Calculated properties

With LDA, we obtain for D03 Fe₃Ga [#225] (under an applied pressure of 6 GPa) (remark: without LO-TO splitting) a top zone-centre optical mode of 296 cm⁻¹.

With HSE06, we obtain for W3Ru [Immm] an average volume per atom of 15 Å³/atom.